Calculated properties

formula; space group; system; method; remark; result; lab value
MgZn2Sn3O6; P4mm; -; rev-vdW-DF2; -; formation enthalpy -1.51 eV atom⁻¹; -
α-cristobalite germanium(IV) oxide; No. 92; -; GLLB-SC; -; hole effective mass (harmonic mean over directions) 3.208 m_e; -
orthorhombic W₂IrPt; No. 25; -; r²SCAN; -; formation enthalpy -0.28 eV atom⁻¹; -
tetragonal Ba₃ZrHf₂O₉; No. 123; [001] axis strained uniaxially by -1.5%; LDA; -; average transverse strain 0.298 %; -
wurtzite aluminium arsenide; No. 186; same cell size and shape as GaAs; r²SCAN; -; bulk modulus B0 78 GPa; unstrained AlAs (zincblende, F-43m): bulk modulus = 77 GPa
orthorhombic ordered Zr₀.₂₅Ti₀.₇₅O₂; No. 21; [010] axis strained uniaxially by +0.5%; GGA-PBE; -; CBM effective mass 0.70 m_e; -
monoclinic ordered MgTe₀.₅S₀.₅; No. 8; -; rev-vdW-DF2; doubtful: it includes the strain energy of another functional's geometry; formation enthalpy -1.21 eV atom⁻¹; -
rhombohedral SrBi₂TiO₆; No. 155; -; LAK; -; CBM effective mass 0.98 m_e; -